* Al2B3N5 (I-4m2), under 4 GPa pressure: PBEsol lowest zone-center optical phonon frequency (negative if imaginary) 203.5 cm^-1, relative permittivity εr (electronic contribution, averaged over directions) 4.795, static refractive index n(0) averaged over directions 2.190, extraordinary minus ordinary refractive index -0.016
* Sn3MgSSe3 (R3m): HSE06 ΔEf -0.61 eV atom⁻¹
* Sn5Ge4Pb3 (P3m1): PET-OMAD-S (machine-learned potential) Hill shear modulus 16.97 GPa, polycrystalline Young's modulus (Hill) 44.76 GPa, elastic stiffness c11 64.12 GPa, elastic stiffness c12 31.30 GPa, elastic stiffness c13 25.37 GPa, elastic stiffness c33 78.28 GPa
* Na2CdI4 (Cmmm): PBEsol (remark: doubtful) hole conductivity effective mass (directional harmonic mean) 0.984 m0
* BaFe2C2 (I4/mmm): SOGGA K0 134 GPa
* Hf3TiP4 (P3m1): SevenNet-l3i5 (machine-learned potential) (remark: without LO-TO splitting) highest phonon wavenumber at q = 0 (without LO–TO splitting) 374 cm^-1
* ScGa2AlN4 (P3m1), -4.5% (0001) biaxial strain, out-of-plane dimension fixed: LDA elastic strain energy 73.25 meV atom⁻¹, average in-plane stress (tensile positive) -24.50 GPa
* InAlSb2 (R3m), +1.6% uniaxial strain along [11-20]: PBEsol lowest zone-center optical phonon frequency (negative if imaginary) 28.26 cm^-1
* PbGe5Si2 (P3m1): PET-OMat-S (machine-learned potential) lowest zone-center optical phonon frequency (negative if imaginary) 30.72 cm^-1
* Mg3Cd2O5 (C2/m): r2SCAN ΔEf -2.21 eV atom⁻¹
* PdMn7 (Fm-3m), (001) in-plane biaxial strain of -2%: HISS calculated Eg 0.00 eV
* Cd2Mn3SSe4 (R3m): r2SCAN (remark: not the ground state) lowest zone-center optical phonon frequency (negative if imaginary) 25.99 cm^-1
* Ag2HgSnS2Se2 (Fmm2): HSE06 average volume per atom 26.6 Å^3/atom
* Au2AgNiIn2 (C2), +3% biaxial strain in the (010) plane, other dimensions held: vdW-DF3-opt2 calculated Eg 0.00 eV
* gadolinium oxyfluoride (GdOF) (R-3m): r2SCAN0 average volume per atom 13.7 Å^3/atom
* CdGa2SnO6 (P-3m1): LDA (remark: doubtful: it includes the strain energy of another functional's geometry) ΔEf -1.77 eV atom⁻¹
* SrPdO3 (Cmcm): SevenNet-0+D3(BJ) (machine-learned potential) (remark: doubtful: it relaxed to a cell whose proportions differ from the given one's by over 8%) ΔEf -1.50 eV atom⁻¹
* In2Ga2AlSb5 (I-4m2): PBEsol elastic stiffness c44 32.43 GPa, Hill-averaged Poisson ratio 0.274, empirically predicted hardness HV 3.843 GPa, speed of sound (longitudinal, polycrystalline) 3.895 km/s, vt (polycrystal) 2.175 km/s, elastic-constant Debye temperature TD 229.4 K
* Mo3Rh (Fm-3m): PBEsol (remark: without LO-TO splitting) highest phonon wavenumber at q = 0 (without LO–TO splitting) 180 cm^-1
* Sc3AlO6 (R-3): TPSSh calculated Eg 5.63 eV
* Li6YLuAs4 (C2/m), (100) in-plane biaxial strain of +3%: TASK calculated Eg^dir 1.059 eV
* K3VSe4 (I-43m): PBEsol hole conductivity effective mass (directional harmonic mean) 0.855 m0, elastic stiffness c11 39.06 GPa, elastic stiffness c12 5.84 GPa, elastic stiffness c44 -4.04 GPa
* Sr2Cr2OSe2F2 (I4/mmm), under 12 GPa pressure: PBEsol+U density of states within about 0.2 eV of the Fermi energy 0.151 states/eV per atom, spin polarization near EF 100 %, maximum spin magnetic moment on a single atom 3.794 μB
* MgTiRhTl (F-43m): PBEsol ΔEf -0.20 eV atom⁻¹
* PdCu4 (I4/m), uniaxial [001] strain of +2.25%: OFR2 density of states within about 0.2 eV of the Fermi energy 0.323 states/eV per atom, elastic strain energy 1.586 meV atom⁻¹, stress along the uniaxial loading direction (positive for tension) 1.830 GPa
* Li2CdSnBr6 (R3): LDA relative permittivity εr (electronic contribution, averaged over directions) 4.748, static refractive index n(0) averaged over directions 2.179
* InCu4Sn (F-43m), on the lattice of AgCu4Sn: TPSS density of states within about 0.2 eV of the Fermi energy 0.234 states/eV per atom
* Sn3S2Se4 (P-3m1), +4.5% (0001) biaxial strain, out-of-plane dimension fixed: rVV10 (remark: without LO-TO splitting) highest phonon wavenumber at q = 0 (without LO–TO splitting) 260 cm^-1
* Cs2Y2MgZnSe6 (Amm2): MS-B86bl (remark: doubtful: it includes the strain energy of another functional's geometry) ΔEf -1.54 eV atom⁻¹
* PtAg3 (Pm-3m), under 4 GPa pressure: OFR2 mean Fermi velocity ⟨vF⟩ 8.658 10⁵ m/s
* In2Al4P3As3 (P3m1), -2% biaxial strain in the (0001) plane: PBEsol average volume per atom 22.6 Å^3/atom
* Ti5TaN6 (P-3m1): r2SCAN+SOC average volume per atom 9.7 Å^3/atom